First-principles data

| formula | system | theory | remark | result |
|---|---|---|---|---|
| aqueous Si(OH)$_{2}$F-CH$_{2}$SiH$_{3}$ + H$_{3}$O⁺ acid hydrolysis reaction (Si–C cleavage, cluster model of SiC or SiCO) | direct reaction in 1 M etchant without forming an adduct, 3 extra explicit solvent waters | LC-ωPBE-D3(BJ)/SMD//B3LYP-D4 | this method missed its lab check; the change with temperature is unreliable; probably too high, as the hydronium must stay beside the bond | log10 of the pseudo-first-order Eyring rate constant per bond in s⁻¹ at 80 °C and 1 mol/L etchant -14.8; log10 of the pseudo-first-order Eyring rate constant per bond in s⁻¹ at 160 °C and 1 mol/L etchant -11.3 |
| the aqueous cleavage of the Si-O bond of Si(OCH3)2(CH=CH2)-OCH3 by OH⁻ | 3 further explicit waters, etchant at 1 mol/L, associative path | LC-ωPBE-D3(BJ)/SMD//B3LYP-D4 | this method missed its lab check; the change with temperature is unreliable | log10 of the pseudo-first-order Eyring rate constant per bond in s⁻¹ at 80 °C and 1 mol/L etchant -0.2 |
| the aqueous cleavage of the Ge-Ge bond of Ge(GeH3)2F-GeH3 (a cluster model of germanium) by HF2⁻ | 3 further explicit waters, etchant at 1 mol/L, associative path | r2SCAN-D4/SMD//B3LYP-D4 | this method missed its lab check; the change with temperature is unreliable; ωB97M-V's barriers for Ge and SiGe are far above those from measured etch rates | log10 of the pseudo-first-order Eyring rate constant per bond in s⁻¹ at 80 °C and 1 mol/L etchant -6.4 |
| water-only wet etch step on an oxidized Zr nitride surface (cluster ZrF$_{3}$-NHZr(OH)$_{3}$, Zr-N bond hydrolyzed) | hydrolysis in pure H₂O, 3 explicit waters in addition to the reactants | r2SCAN-D4/SMD//B3LYP-D4 | this method missed its lab check; the change with temperature is unreliable; the metal has fewer neighbors than in many solids, so may react far more easily than its film; the metal may hold too few waters; ωB97M-V's barriers on metals are below measured ones; forms with a further bridge, which can be much lower, were left out | lg(k/s⁻¹) per bond from Eyring theory in pure H2O at 80 °C 2.6; lg(k/s⁻¹) per bond from Eyring theory in pure H2O at 160 °C 4.5 |
| aqueous cleavage of the Si-Si bond of Si(OSiH3)(SiH3)2-SiH3 (a cluster model of silicon under its native oxide) by HF | associative pathway, 3 additional explicit waters, etchant concentration 1 mol/L | ωB97M-V/C-PCM//B3LYP-D4 | this method missed its lab check; the change with temperature is unreliable | log10 of the pseudo-first-order Eyring rate constant per bond in s⁻¹ at 80 °C and 1 mol/L etchant -4.8 |
| the aqueous cleavage of the Al-O bond of Al(OH)2(H2O)-OAl(OH)2(H2O) (a cluster model of Al2O3) by H2O2 (keeping its O-O bond) | 3 further explicit waters, etchant at 1 mol/L, a path on which the metal first binds the new group | ωB97M-V/C-PCM//B3LYP-D4 | this method missed its lab check; the change with temperature is unreliable; the metal has fewer neighbors than in many solids, so may react far more easily than its film; the metal may hold too few waters; ωB97M-V's barriers on metals are below measured ones; forms with a further bridge, which can be much lower, were left out | log10 of the pseudo-first-order Eyring rate constant per bond in s⁻¹ at 80 °C and 1 mol/L etchant 2.4 |
| aqueous etch step in which water, assisted by HF, cleaves the Si-Si bond of the Si cluster model Si(SiH$_{3}$)(OH)$_{2}$-SiH$_{3}$ | direct reaction in 1 M etchant without forming an adduct, 3 extra explicit solvent waters | DLPNO-CCSD(T)/CBS//B3LYP-D4 plus ωB97M-V/SMD solvation | this method missed its lab check; the change with temperature is unreliable | log10 of the pseudo-first-order Eyring rate constant per bond in s⁻¹ at 80 °C and 1 mol/L etchant -5.5 |
| aqueous-phase attack of the HF$_{2}$⁻ ion that cleaves the Si–N bond of Si(OH)$_{2}$F-NHSiH$_{3}$ (a cluster representing silicon nitride) | associative pathway, 3 additional explicit waters, etchant concentration 1 mol/L | DLPNO-CCSD(T)/CBS//B3LYP-D4 plus ωB97M-V/SMD solvation | this method missed its lab check; the change with temperature is unreliable; ωB97M-V's Si-N barriers are far below those from measured etch rates | log10 of the pseudo-first-order Eyring rate constant per bond in s⁻¹ at 80 °C and 1 mol/L etchant 4.2 |